- Sc6BiTe5 [C2/m]: r2SCAN+rVV10 ρ × λ (worst axis) 18.0 ×10⁻¹⁶ Ω m²
- NbTi2Si2 [P4/mbm]: r²SCAN ρ × λ (worst axis) 20.7 ×10⁻¹⁶ Ω m²
- Au3Ag2Sb [Cmmm]: r²SCAN ρ × λ (worst axis) 14.9 ×10⁻¹⁶ Ω m²
- CuPdNb [P-6m2]: r²SCAN ρ × λ (worst axis) 8.26 ×10⁻¹⁶ Ω m²